Calculated properties

We ran DFT-r2SCAN on Cu1 Ni3 Zn4 in P4/mmm and found that its compression modulus is 159 GPa.
We ran DFT-r2SCAN on Al14 O32 Sr12 Te1 (310) in I-4 and found that its γ_surf is 1.12 J m⁻².
We ran optB86b-vdW on Ge2Sb in R-3m (no spin) and found that its calculated density is 5.41 g/cm3 and its DOS at EF is 0.105 per eV per atom.
We ran DFT-r2SCAN on Al9 Co2 La1 (30-31) in P6/mmm and found that its γ_surf is 0.80 J m⁻².
When As3 Sb1 Ti1 W1 in C2/m is calculated with DFT-r2SCAN, the calculated density is 8.57 g/cm3, the energy above the lowest-energy combination of other phases is 106 meV per atom, the cohesion energy is 4.26 eV atom⁻¹ and the DOS at EF is 0.08 per eV per atom.
We ran DD-r2SCANH with spin-orbit coupling on Lu1 O8 Tl1 W2 in C2/c and found that its calculated Eg is 4.56 eV.
We ran r2SCAN+rVV10 on the (001) surface of HgZn2(SeH)Se2Cl in P21/m and found that its depth of the valence band maximum below the vacuum level in semilocal DFT is 5.56 eV and its electron affinity at the semilocal level is 4.15 eV.
We ran DFT-r2SCAN on Ge47 Si1 Ti47 V1 in Pm and found that its calculated Eg is 0.00 eV.